Formula  Case  Method  Remark  Adsorption energy before reaction (negative if bound) [eV]  Reaction energy (from the separated reactants to the separated products) [eV]  Reaction energy (from the separated reactants to the adsorbed products, before desorption) [eV]
α-cristobalite SiO2(101) with 4.9 single silanols per nm²  reaction O-AlMe2* + H2 → O-AlHMe* + CH4 (co-reactant's ligand exchange; following O-H* + AlMe3 → O-AlMe2* + CH4; the grafted Al is bonded to one O and one OH of the surface), 1.63 nm² cell  HSE06-D3(BJ)//r²SCAN+rVV10 with a CCSD(T) cluster correction  not checked against measurements  -0.06  -0.22  0.31